Relaxed structures from a DFT study of W at the Σ17 (530)[001] symmetric tilt grain boundary in bcc Mo

They can include metastable forms and reference structures, such as a clean host or a free molecule. Learned potentials proposed many of the starting structures, and made any amorphous part.

A bicrystal and its third vector (Mo143W), relaxed in r2SCAN:
144
Lattice="9.4523 0 -0.001 4.7262 9.186 -0.0032 -0.0028 -0.0077 26.37" pbc="T T T"
Mo 3.276 4.906 0.522
Mo 6.427 4.907 0.523
Mo 9.578 4.907 0.521
Mo 4.798 7.108 0.634
Mo 7.949 7.109 0.637
Mo 11.1 7.108 0.636
Mo 2.119 0.16 1.609
Mo 5.27 0.16 1.609
Mo 8.42 0.16 1.609
Mo 3.647 2.299 1.947
Mo 6.797 2.299 1.948
Mo 9.948 2.3 1.946
Mo 5.043 4.453 2.58
Mo 8.194 4.453 2.58
Mo 11.345 4.452 2.579
Mo 3.48 6.649 3.038
Mo 6.631 6.649 3.039
Mo 9.781 6.649 3.037
Mo 5.148 8.768 3.647
Mo 8.299 8.768 3.647
Mo 11.45 8.768 3.646
Mo 1.989 1.783 4.177
Mo 5.14 1.784 4.176
Mo 8.291 1.783 4.177
Mo 3.54 3.929 4.699
Mo 6.691 3.929 4.699
Mo 9.841 3.929 4.698
Mo 5.113 6.09 5.236
Mo 8.263 6.09 5.237
Mo 11.414 6.09 5.236
Mo 6.695 8.242 5.79
Mo 9.846 8.243 5.788
Mo 12.997 8.242 5.788
Mo 3.547 1.223 6.317
Mo 6.698 1.222 6.317
Mo 9.849 1.222 6.316
Mo 1.965 3.38 6.869
Mo 5.116 3.38 6.87
Mo 8.266 3.381 6.87
Mo 3.544 5.545 7.396
Mo 6.693 5.546 7.396
Mo 9.844 5.548 7.398
Mo 5.124 7.699 7.951
Mo 8.276 7.699 7.95
Mo 11.427 7.698 7.95
Mo 1.97 0.674 8.489
Mo 5.121 0.672 8.49
Mo 8.273 0.674 8.488
Mo 3.524 2.82 9.01
Mo 6.674 2.821 9.01
Mo 9.825 2.82 9.011
Mo 5.093 5.019 9.543
Mo 8.244 5.019 9.542
Mo 11.397 5.015 9.539
Mo 6.755 7.139 10.145
W 9.904 7.143 10.15
Mo 13.055 7.14 10.143
Mo 0.461 0.152 10.612
Mo 3.611 0.154 10.613
Mo 6.763 0.155 10.608
Mo 1.868 2.3 11.237
Mo 5.02 2.301 11.236
Mo 8.172 2.3 11.239
Mo 3.4 4.441 11.587
Mo 6.55 4.441 11.586
Mo 9.703 4.447 11.585
Mo 5.414 6.669 12.525
Mo 8.56 6.674 12.518
Mo 11.704 6.672 12.491
Mo 6.943 8.869 12.669
Mo 10.099 8.874 12.664
Mo 13.25 8.867 12.665
Mo 4.604 4.263 13.71
Mo 7.754 4.263 13.71
Mo 10.908 4.265 13.709
Mo 3.077 2.063 13.819
Mo 6.227 2.067 13.826
Mo 9.38 2.069 13.817
Mo 5.749 9.009 14.796
Mo 8.902 9.008 14.793
Mo 12.052 9.007 14.792
Mo 4.222 6.869 15.13
Mo 7.373 6.87 15.132
Mo 10.524 6.869 15.128
Mo 2.832 4.714 15.77
Mo 5.982 4.715 15.769
Mo 9.133 4.715 15.768
Mo 4.393 2.518 16.226
Mo 7.544 2.518 16.226
Mo 10.694 2.518 16.224
Mo 2.724 0.4 16.833
Mo 5.874 0.4 16.833
Mo 9.024 0.4 16.833
Mo 5.881 7.384 17.361
Mo 9.033 7.384 17.359
Mo 12.183 7.384 17.36
Mo 4.333 5.238 17.885
Mo 7.484 5.238 17.885
Mo 10.634 5.239 17.884
Mo 2.761 3.076 18.424
Mo 5.912 3.076 18.424
Mo 9.063 3.077 18.423
Mo 1.178 0.924 18.976
Mo 4.328 0.924 18.976
Mo 7.479 0.924 18.976
Mo 4.325 7.944 19.503
Mo 7.476 7.945 19.503
Mo 10.627 7.944 19.501
Mo 5.908 5.786 20.056
Mo 9.059 5.786 20.054
Mo 12.21 5.786 20.055
Mo 4.33 3.62 20.583
Mo 7.481 3.62 20.583
Mo 10.631 3.62 20.582
Mo 2.748 1.467 21.136
Mo 5.898 1.467 21.136
Mo 9.049 1.467 21.136
Mo 5.902 8.492 21.674
Mo 9.053 8.492 21.673
Mo 12.203 8.492 21.673
Mo 4.35 6.345 22.196
Mo 7.5 6.346 22.196
Mo 10.651 6.346 22.195
Mo 2.781 4.145 22.727
Mo 5.932 4.145 22.727
Mo 9.083 4.146 22.726
Mo 1.117 2.026 23.332
Mo 4.268 2.026 23.332
Mo 7.419 2.026 23.332
Mo 7.408 9.014 23.795
Mo 10.559 9.013 23.794
Mo 13.71 9.013 23.794
Mo 6.005 6.864 24.421
Mo 9.155 6.864 24.42
Mo 12.306 6.864 24.421
Mo 4.475 4.724 24.768
Mo 7.626 4.724 24.768
Mo 10.777 4.724 24.767
Mo 2.446 2.491 25.717
Mo 5.597 2.491 25.717
Mo 8.748 2.49 25.717
Mo 0.92 0.291 25.851
Mo 4.071 0.291 25.851
Mo 7.222 0.291 25.851
